{"compound": "In3Ir2Ti3", "space_group": "No. 189", "method": "r²SCAN", "DOS(E_F) (with SOC) [per eV per atom]": 0.27}
{"compound": "SnPd6Sr2As", "space_group": "No. 166", "method": "r²SCAN", "DOS(E_F) (with SOC) [per eV per atom]": 0.40}
{"compound": "PdSb3Se6", "space_group": "P21/m", "method": "r²SCAN+rVV10", "DOS(E_F) (with SOC) [per eV per atom]": 0.23}
{"compound": "AlMn8W3", "space_group": "No. 156", "method": "r²SCAN", "DOS(E_F) (with SOC) [per eV per atom]": 0.76, "cohesive energy including spin-orbit coupling [eV per atom]": 4.28}
{"compound": "AlHf2Ge", "space_group": "No. 11", "method": "r²SCAN", "DOS(E_F) (with SOC) [per eV per atom]": 0.45}
{"compound": "IrNiFe6", "space_group": "No. 123", "method": "r²SCAN", "DOS(E_F) (with SOC) [per eV per atom]": 0.42, "cohesive energy including spin-orbit coupling [eV per atom]": 4.92}
{"compound": "RhFe2Hf3", "space_group": "No. 123", "method": "r²SCAN", "DOS(E_F) (with SOC) [per eV per atom]": 0.45, "cohesive energy including spin-orbit coupling [eV per atom]": 5.85}
{"compound": "Sc7BiP5", "space_group": "Cmcm", "method": "r²SCAN", "DOS(E_F) (with SOC) [per eV per atom]": 0.30}
{"compound": "Sn2Ga2Au2Pt", "space_group": "No. 12", "method": "r²SCAN", "DOS(E_F) (with SOC) [per eV per atom]": 0.37}
{"compound": "ScMgNiIr", "space_group": "F-43m", "method": "r²SCAN", "DOS(E_F) (with SOC) [per eV per atom]": 0.30, "cohesive energy including spin-orbit coupling [eV per atom]": 4.74}
{"compound": "Bi2In2Mg", "space_group": "No. 8", "method": "r²SCAN+rVV10", "DOS(E_F) (with SOC) [per eV per atom]": 0.25}
{"compound": "Sn3La5N", "space_group": "No. 12", "method": "r²SCAN", "DOS(E_F) (with SOC) [per eV per atom]": 0.28}